Simulation summary

Heusler MnFe2Si, -1% biaxial strain in the (001) plane by PBEsol -> orbital magnetic moment of the most magnetic element 0.012 μB, E_strain 0.273 meV/atom, mean in-plane stress σ_∥ (positive = tensile) -1.028 GPa
CoPtNi2Ge2 (P4mm) by SevenNet-0 (machine-learned potential) -> lowest q = 0 optical phonon frequency ν_opt (minus sign if imaginary) -52.96 cm-1
trigonal Zn4S2SeTe (P3m1, trigonal), +1% uniaxial strain along [0001] by PBEsol -> E_strain 0.631 meV/atom, uniaxial stress σ (positive in tension) 1.095 GPa
tetragonal Zn4MnSe4Te (I-4, tetragonal) by PBEsol -> calculated density 5.306 g/cm3, average nearest-neighbor distance 2.468 Å, unit-cell edge length a 9.092 Å, lattice constant c 5.754 Å, mean distance d_avg of the 4 nearest atoms from the Zn site 2.490 Å
InSiTe3, sheet, -1.5% biaxial strain in its plane by PBEsol -> VBM depth below vacuum 5.11 eV
rhombohedral PbIn2SnO6 (R-3, rhombohedral), at 3 GPa by GLLB-SC (remark: doubtful) -> hole effective mass (harmonic mean over directions) 1.478 m_0
Sc3InGa2Al4N10 (C2) by PBEsol -> cell volume per atom 12.2 Å³ per atom
tetragonal Ag8Tl (I4/mmm, tetragonal) by PBEsol (remark: doubtful: the k-mesh, or the interpolation on it, may be too coarse) -> density of states within about 0.2 eV of the Fermi energy 0.273 states/eV per atom